Compound & Space group & System & Functional & Remark & Result \\
\hline
(001) cristobalite-type germanium(IV) oxide surface & P4$_{1}$2$_{1}$2 & 5.4 Å film & PBE+D3 & - & surface energy 1.5 J/m2 \\
SiGe$_{11}$ & P3m1 & In$_{Si}$ center, 1 in 4 & DFT (PBE) & doubtful & substitution energy 0.6 eV \\
(110) InGa$_{2}$P$_{3}$ surface & Cmc2$_{1}$ & 7.7 Å film & DFT (r2SCAN) & - & mean distance to the nearest neighbour 2.357 Å; distance between the film's outermost nuclei 7.364 Å; shortest distance between two atoms 2.291 Å \\
θ-Al2Cu & I4/mcm & (100) surface, 8.9 Å film & PW91 & - & density of states within about 0.2 eV of the Fermi level 0.405 states/eV per atom \\